According to PBE+D3, Bi2Sb2TeS5 in Cm (remark: doubtful: it includes the strain energy of another functional's geometry) has an energy of mixing from BiSbTe3 and BiSbS3 in the R3m structure of -9.024 meV/atom.